DFT results

trigonal Sn4SbTe7 (space group P-3m1, #164) by r2SCAN+rVV10 -> imaginary part of the interband dielectric function at 3 eV 21, imaginary part of the interband dielectric function at 5 eV 4.5
Ta3Fe (space group Pm-3n) by DFT-r2SCAN -> imaginary part of the interband dielectric function at 0.5 eV 90, imaginary part of the interband dielectric function at 0.75 eV 89, imaginary part of the interband dielectric function at 1 eV 68, imaginary part of the interband dielectric function at 1.25 eV 54, imaginary part of the interband dielectric function at 1.5 eV 54, imaginary part of the interband dielectric function at 2 eV 34
Zr2SbAs (space group P63/mmc) by DFT-r2SCAN -> imaginary part of the interband dielectric function at 3 eV 15, imaginary part of the interband dielectric function at 5 eV 9.5
tetragonal La3YAu4 (space group P4/mmm, #123) by DFT-r2SCAN -> imaginary part of the interband dielectric function at 3 eV 4.2, imaginary part of the interband dielectric function at 5 eV 9.2